## TaNbZn6 (P4/mmm)
PBEsol results
volume per atom: 14.5 A^3/atom

## S₅TeTiW₂ (Cm), (001) in-plane biaxial strain of -1%
HSE06+D3 results
volume per atom: 19.6 A^3/atom

## Cu₂La₄PdPt (Pmm2)
r²SCAN+rVV10 results
volume per atom: 25.0 A^3/atom

## Fe₃Ni₇ (C2/m), (001) in-plane biaxial strain of +4.5%
PET-OMat-S (machine-learned potential) results
volume per atom: 11.7 A^3/atom